trigonal N4 Nb2 Ru1 Ta1 (space group P3m1) by PET-MAD-S 1.6 (machine-learned potential) (remark: without LO-TO splitting) → highest zone-center phonon frequency 639 cm-1
tetragonal Au2 Ge1 Hg1 Te4 (space group I-42m) by MACE-MPA-0 (machine-learned potential) → formation energy -0.10 eV/atom